With HSE06 hybrid DFT, we obtain for Ba8Ti3SiS16 (Pm) a calculated VBM–CBM gap of 3.4 eV.

Calculations on RbSb2F11 (P-1) with HSE06 hybrid DFT yield a calculated VBM–CBM gap of 6.9 eV.

With r2SCAN meta-GGA, we obtain for calcium magnesium nitride (CaMg2N2) (P-3m1) a V/N of 13 Å3/atom.

With r2SCAN, averaged at 300 K, we obtain for lithium lead oxide (Li2PbO2) (Fdd2) an average effective mass of holes of 2.053 m_e.

With r2SCAN meta-GGA, we obtain for tantalum rhenium oxide (TaReO6) (P1) a V/N of 14 Å3/atom.

Calculations on In4SiP (P-3m1) (wavelength: 532, thickness: 10) with DFT (PBEsol) yield a chroma C* of 3, a flat-surface absorptance averaged over the solar spectrum of 17 %, a daylight transmittance at a film thickness of 10 nm of 22 %, a width of the energy window where the principal components of Re ε differ in sign of 0.00 eV and a polarization contrast in reflectance at 532 nm of 8 points.

With r2SCAN meta-GGA, we obtain for zinc-blende CuCl (F-43m) an ε_elec from r2SCAN of 4.53. When it is measured, the electronic permittivity is 3.7.

Calculations on HgCdSiTe4 (Pc) with r2SCAN+rVV10 yield a net magnetization of 0.0 Bohr magnetons per atom.

Calculations on RbHg(CO3)F (P-6m2) with r2SCAN meta-GGA yield a V/N of 15 Å3/atom.

With Boltzmann equation in PET-MAD (on a structure that the potential relaxed and DFT didn't), we obtain for SrHfB2O6 (R-3) (temperature: 300) an average lattice thermal conductivity at 300 K from the Boltzmann transport equation with a machine-learned potential of 4.30 W m-1 K-1, a phonon thermal conductivity in the direction of highest conductivity at 300 K from Boltzmann transport calculations with an ML potential of 4.50 W m-1 K-1, a κL along the lowest-κ direction at 300 K (MLIP, BTE) of 4.00 W m-1 K-1, a κph anisotropy ratio (max/min, 300 K, MLFF + BTE) of 1.13, an isotopically pure mean κL at 300 K (MLIP, BTE) of 4.40 W m-1 K-1 and an avg. phonon linewidth/frequency (300 K, BTE, ML potential) of 2.3 %.

Calculations on InTi2Si2N5 (R-3m) with r2SCAN+rVV10 yield a minimum plasma energy over polarizations of 0.55 eV, a flat-surface absorptance averaged over the solar spectrum of 39 %, a quasi-static Q_LSPR (−ε1/ε2) at 633 nm of 0.92 and a R(633 nm) of 64 %.

Calculations on Zr2S (P63/mmc) with r2SCAN+rVV10 yield a mass per unit volume of 5.96 g/cm³, an energy relative to competing phases of 106 meV/atom, an energy of cohesion of 6.20 eV per atom and a total DOS at the Fermi energy of 0.81 per eV per atom.